| Formula | System | Functional | Remark | Polymorph energy of the bulk from which the slab was cut, measured from the monoclinic (P21/c) bulk [meV per cation] |
|---|---|---|---|---|
| freestanding HfO2 membrane with (001) faces and 6 cation layers, derived from the polar oIII polymorph (Pca2_1) | c as the polar axis, negative surface decorated with H⁺ and positive surface with OH⁻, 1 of each per 1×2 cell of area 52 Å² | one-shot HSE06 on r²SCAN+rVV10 orbitals and geometries | not checked against measurements | 71.9 |
| a free-standing (010) film of 2 cation layers cut from non-polar orthorhombic (Pbcn) ZrO2 | indexed on a 5.0 × 5.6 × 5.2 Å cell, bare | one-shot HSE06 on r²SCAN+rVV10 orbitals and geometries | not checked against measurements | 108.6 |
| unsupported (100) nanosheet comprising 8 cationic layers of t-Hf0.5Zr0.5O2 (P42/nmc) | Miller indices referred to a 3.6 × 3.6 × 5.2 Å cell, alternating Hf and Zr planes, clean surface | one-shot HSE06 on r²SCAN+rVV10 orbitals and geometries | not checked against measurements | 125.5 |